First-principles data

Y₂RuIn₈ (#123) | DFT (r2SCAN) | absorptive part of the interband relative permittivity at 3 eV 12 | absorptive part of the interband relative permittivity at 5 eV 7.8
Er3CuGeS7 (P63) | r2SCAN shifted to the HSE06 gap | long-wavelength refractive index 2.60 | optical permittivity ε_opt 6.76 | refractive index at a wavelength of 589 nm 2.75 | zero-frequency electronic birefringence Δn(0) 0.037 | birefringence Δn at 589 nm 0.054 | Abbe number (νd) 13
GaSbO4 (Cmmm) | DFT (r2SCAN) | CBM effective mass 0.25 m_e
FeCrV4O12 (C2) | r2SCAN+U | incompressibility 70 GPa